[rev-vdW-DF2] MoOF on the (110) surface of molybdenum precovered with 6.2 oxygen atoms per nm², lateral cell area: 1.12 nm² (remark: the layer rearranges into a higher form than its reference, and a lower one may exist): shortest bond from adsorbate Mo to surface Mo = 2.45 Å, d(O_ads–Mo_surf), shortest = 2.08 Å, Mo–F bond length in the adsorbate = 1.88 Å, Mo–O bond length in the adsorbate = 1.92 Å